Simulation summary

SiO2 (amorphous, dried, strained and exposed Si, free OH: 1.4/nm²), C atom (bonded to 3 H and C; 0.4 Å below the adsorbate-free surface's top heavy atom; one of 2 alike) of intact adsorbed AlEt3, coverage 0.69 per nm²
functional: HSE06 ΔSCF on r2SCAN+rVV10 geometries
remark: its lab check passed, but had no case like this; one small patch, and a learned potential made the glass; the surface is metastable, as it has a lower form; at best metastable, as a reacted form is lower
C 1s BE (vs. E_vac of the adsorbate-free surface, one-point calibration to experiment): 289.57 eV

HfO2(-111) (monoclinic, hydroxylated, 2.3 terminal OH nm⁻² + 2.3 bridging OH nm⁻²), C atom (bonded to H, 2 C and Hf; one of 10 alike) of intact adsorbed HfCp2Cl2, coverage 0.76 per nm²
functional: PBEsol ΔSCF on r2SCAN+rVV10 geometries
remark: its lab check passed, but had no case like this
C 1s BE (vs. E_vac of the adsorbate-free surface, one-point calibration to experiment): 289.66 eV